DFT results

According to rev-vdW-DF2, MoOCl2 adsorbed on Mo(321) (remark: this method missed its lab check on binding energies; some starts fell apart, so it may be short-lived) has a harmonic free energy of adsorption at 10 Pa (200 °C) of -4.82 eV, a harmonic free energy of adsorption at 10 Pa (300 °C) of -4.51 eV and a harmonic free energy of adsorption at 10 Pa (400 °C) of -4.21 eV.

At the r2SCAN+rVV10//rev-vdW-DF2 level, adsorbed Mo(PF₃)₆ on Si-terminated tetragonal MoSi₂(112) (remark: the same calculation in rev-vdW-DF2 missed its lab check on binding energies) shows a harmonic free energy of adsorption at 10 Pa (200 °C) of 0.81 eV, a harmonic free energy of adsorption at 10 Pa (300 °C) of 1.10 eV and a harmonic free energy of adsorption at 10 Pa (400 °C) of 1.39 eV.

At the rev-vdW-DF2 level, CH₂NH(ads) on Ru(10-11) (remark: this method missed its lab check on binding energies) shows a harmonic free energy of adsorption at 10 Pa (200 °C) of -1.14 eV, a harmonic free energy of adsorption at 10 Pa (300 °C) of -0.86 eV and a harmonic free energy of adsorption at 10 Pa (400 °C) of -0.59 eV.

According to RPBE//rev-vdW-DF2, CH₃CH(CH₃)NCHCHNH adsorbed on NiSi(111) exposing both Ni and Si atoms (remark: the same calculation in rev-vdW-DF2 missed its lab check on binding energies; the surface itself rearranges) has a harmonic free energy of adsorption at 10 Pa (200 °C) of -0.29 eV, a harmonic free energy of adsorption at 10 Pa (300 °C) of 0.04 eV and a harmonic free energy of adsorption at 10 Pa (400 °C) of 0.37 eV.